DFT results

r2SCAN+D3(BJ) gives C2H6Cl2SO [P21] a theoretical energy band gap of 2.78 eV.
r2SCAN0 predicts that CdZnGeSe4 [I-4] (-4.5% biaxial strain in the (001) plane, other dimensions held) has a theoretical energy band gap of 2.86 eV.
HSE06 predicts that MgY2SnO6 [P-6m2] (lattice fixed to that of MgSc2SnO6) has a theoretical energy band gap of 2.32 eV.
HISS predicts that Fe2WCSn [P4/mmm] (-1% biaxial strain in the (001) plane) has a theoretical energy band gap of 0.00 eV.
HISS predicts that CoPt4Zn [P4/mmm] has a theoretical energy band gap of 0.00 eV.
LDA gives Ag4SnBi [F-43m] a theoretical energy band gap of 0.00 eV.
r2SCAN+D3(BJ) predicts that C22H12N2O2S [P-1] (at 2 GPa) has a theoretical energy band gap of 0.82 eV.
OFR2 predicts that Ni2PdAl [P4/mmm] (on the lattice of PdPt2Al) has a theoretical energy band gap of 0.00 eV.